DFT results

1. tetragonal Rh3Te (space group I4/mmm): r²SCAN formation enthalpy -0.14 eV/atom
2. cubic LaIn3 (space group Pm-3m), (211) face: r²SCAN E_vac − E_F 3.58 eV
3. GaN: GaN with 2 C added and 1 N removed, structure 30f7e3: PBEsol energy relative to the starting structure -0.14 eV
4. tetragonal Rb2NaHoCl6 (space group I4/m): r²SCAN+rVV10 crystal density 3.32 g/cc, decomposition energy ΔE_d (compound minus competing phases) -14 meV per atom